Calculated properties

With PBE+D3, we obtain for O4SiSn(010) (Cmmm) (12.9 Å film) a surface energy of 1.4 J m⁻².